[r2SCAN] TeO2 (Pnma): static dielectric constant κ = 87.2; vs experiment: TeO2 (P41212): static permittivity 23.4 (single crystal, 298 K)
[rev-vdW-DF2] In2SbP (R3m): magnetic moment per atom = 0.00 μ_B/atom